## FeSi-type OsSi [P213], (001) surface, 4.8 Å film
DFT (PBE) results
surface formation energy: 2.42 J/m2

## WGeSi(001) slab [#63], 9.2 Å thick layer
DFT (PBEsol) results
surface formation energy: 2.19 J/m2

## HfSiTe4(110) slab [#36], 7.6 Å thick layer
LAK results
remark: doubtful: it includes the strain energy of another functional's geometry
surface formation energy: 0.54 J/m2

## NiRu(110) slab [#123], 5.4 Å thick layer
r2SCAN+rVV10 results
remark: doubtful: it includes the strain energy of another functional's geometry
surface formation energy: 3.13 J/m2

## NiCu5 [C2/m], (100) surface, 11.4 Å film
DFT (PBE) results
surface formation energy: 1.57 J/m2

## K6Cl5Br(110) slab [#10], 7.9 Å thick layer
PBE+D3 results
remark: doubtful: it includes the strain energy of another functional's geometry
surface formation energy: 0.51 J/m2

## gallium(III) selenide(0001) slab [#167], 8.8 Å thick layer
WC results
surface formation energy: -0.01 J/m2

## Ga2NAs(11-20) slab [#156], 7.1 Å thick layer
r2SCAN+rVV10 results
remark: doubtful: it includes the strain energy of another functional's geometry
surface formation energy: 0.27 J/m2

## ordered Hf0.5Zr0.5O2(010) slab [#11], 3.6 Å thick layer
DFT (PBE) results
remark: doubtful: it includes the strain energy of another functional's geometry
surface formation energy: 0.80 J/m2

## matlockite-type BaFI(100) slab [#129], 6.9 Å thick layer
SevenNet-0+D3(BJ) (machine-learned potential) results
surface formation energy: 0.40 J/m2

## IrNiCuAl3(110) slab [#99], 4.2 Å thick layer
SevenNet-0 (machine-learned potential) results
surface formation energy: 1.39 J/m2

## orthorhombic nickel germanide(001) slab, 5.7 Å thick layer
PET-OMat-S (machine-learned potential) results
surface formation energy: 1.18 J/m2

## zinc-blende ZnS(110) slab, 3.8 Å thick layer
WC results
remark: doubtful: it includes the strain energy of another functional's geometry
surface formation energy: 0.41 J/m2

## PdNiGeSi(100) slab [#31], 5.2 Å thick layer
DFT (PBE) results
surface formation energy: 1.21 J/m2

## ordered W0.5Mo0.5(010) slab [#65], 6.7 Å thick layer
PET-MAD-S 1.6 (machine-learned potential) results
surface formation energy: 3.26 J/m2

## TaNb2C3(001) slab [#71], 4.8 Å thick layer
DFT (PBEsol) results
remark: doubtful: it includes the strain energy of another functional's geometry
surface formation energy: 3.53 J/m2

## VMoNi4(100) slab [#12], 6.3 Å thick layer
DFT (PBEsol) results
remark: doubtful: it includes the strain energy of another functional's geometry
surface formation energy: 2.59 J/m2

## Co2GeSi [P21], (100) surface, 8.9 Å film
PW91 results
remark: doubtful: it includes the strain energy of another functional's geometry
surface formation energy: 1.32 J/m2

## orthorhombic dimolybdenum carbide(010) slab, 9.1 Å thick layer
DFT (PBE) results
surface formation energy: 2.99 J/m2

## ordered NiGe0.5Si0.5(100) slab [#31], 6.7 Å thick layer
DFT (PBEsol) results
surface formation energy: 1.91 J/m2

## PdAuSn2(10-10) slab [#164], 11.0 Å thick layer
DFT (PBE) results
surface formation energy: 0.68 J/m2

## B2 NiAl [Pm-3m], (110) surface, 4.0 Å film
AM05 results
remark: doubtful: it includes the strain energy of another functional's geometry
surface formation energy: 2.10 J/m2

## FeB-type YNi(010) slab, 6.1 Å thick layer
DFT (PBEsol) results
surface formation energy: 1.44 J/m2

## ordered ZnS0.25Se0.5Te0.25(11-20) slab [#156], 6.1 Å thick layer
DFT (PBE) results
surface formation energy: 0.23 J/m2